intermetallic La$_3$CuAg$_3$ in Imm2, orthorhombic | r2SCAN | volume per atom 26.2 Å3/atom
C$_2$H$_{14}$F$_4$N$_2$O$_2$V in P-1, triclinic | r2SCAN+U+rVV10 | mean atoms-in-molecules (AIM) charge on N -1.16 e | mean atoms-in-molecules (AIM) charge on H 0.34 e | mean atoms-in-molecules (AIM) charge on V 2.22 e | mean atoms-in-molecules (AIM) charge on C 0.28 e | mean atoms-in-molecules (AIM) charge on O -1.08 e | mean atoms-in-molecules (AIM) charge on F -0.77 e